Computed values

NH2/H-terminated Si(100)-(2×1) (one of each per dimer, all NH2 on the same side of the dimer row), surface Si atom (bonded to H and Si, and to 2 O of the adsorbate; 0.8 Å below the adsorbate-free surface's top heavy atom) beside reacted RuO4 (split into ORu (on Si) and 3 × O (on Si)), adsorbate coverage of 0.85 per nm²
functional: r²SCAN+rVV10
remark: other products may be lower
Si-H bond distance: 1.49 Å
d(Si–Si): 2.52 Å
smallest r(Si–O) to the adsorbed species: 1.63 Å
length of the longest silicon–oxygen bond to the adsorbed species: 1.68 Å

AlN with 4.17% cation-site Sb doping in the layered-hexagonal (h-BN-type) phase, layers held planar, zero pressure, one Al46Sb2N48 SQS
functional: r2SCAN
remark: not checked against measurements
lattice parameter a: 3.322 Å
lattice constant c: 4.200 Å